Computed values

## cubic silicon [Fd$\bar{3}$m], Sn substituting for Si at an undissociated 60° dislocation, Burgers vector 1/2⟨110⟩, line along ⟨110⟩, glide plane (111), core structure: glide set, with a 5/7 ring and its core atoms paired along the line, one defect per 15.4 Å of line
HSE06 on r²SCAN geometries results
remark: the same calculation in r2SCAN missed its lab check
binding energy to the dislocation (positive if they attract, charge 0): 0.81 eV